Simulation summary

tetragonal LaLuAl2O6 [#123], at a pressure of 3 GPa by HSE06 hybrid DFT -> mean atomic volume 10.1 A^3/atom
orthorhombic Na2ThF6 [#71] by r2SCAN meta-GGA -> E_form -3.81 eV/atom
monoclinic MnFe4Pt3 [#6], under biaxial strain of +2% in the (001) plane by r2SCAN meta-GGA -> D(E) averaged from about 0.4 eV below to about 0.4 eV above E_F 0.687 states/eV per atom, spin polarization near E_F 0.65 %
monoclinic Ir5Ni [#6], at a pressure of 4 GPa by vdW-DF-cx -> computed band gap E_g 0.00 eV